Simulation summary

GGA-PBEsol gives Ba₂CuO₃ (space group Immm) (-1.6% (001) biaxial strain) a DOS near E_F (about ±0.2 eV) of 0.118 states/eV per atom, an energy relative to the unstrained structure of 4.757 meV atom⁻¹ and a mean in-plane stress σ_∥ (positive = tensile) of -2.751 GPa.

HSE predicts that CrB-type vanadium monoboride (-2.25% uniaxial deformation along [100]) has a DOS near E_F (about ±0.2 eV) of 0.198 states/eV per atom and a Fermi velocity averaged over the Fermi surface of 5.337 10⁵ m/s.